With HSE06, we obtain for ε-Ag3Sn in Pmmn (+1.5% uniaxial strain along [010], other dimensions held) an average DOS within approximately ±0.2 eV of the Fermi level of 0.213 states/eV per atom, an energy relative to the unstrained structure of 1.515 meV/atom and a uniaxial stress σ (positive in tension) of 1.682 GPa.

Calculations on orthorhombic Cu₂SnS₃ in Imm2, #44 with LDA yield an average DOS within approximately ±0.2 eV of the Fermi level of 0.068 states/eV per atom.